DFT results

The initial uptake of tricarbonyl(trimethylenemethane)ruthenium after the inhibitor aniline (100 Pa; a full layer wherever it stays) on pristine Ru(0001) compared to a-SiO2 with a surface OH density of 4.1 per nm² (precursor at 10 Pa) was studied in transition-state theory on optB88-vdW//r2SCAN+rVV10 (no better than guessing on published processes) (remark: r2SCAN+rVV10 missed its lab check on sticking probabilities; first steps on ideal surfaces, not a film's selectivity; one patch of a glass that a learned potential made; the reference surface relaxed to a lower form; the slab has a lower form; this approach missed its lab check on selectivity; uptake on Ru(0001) may be too high), where its log10 uptake rate on Ru(0001) minus log10 uptake rate on SiO2 at 150 °C equals 4.6.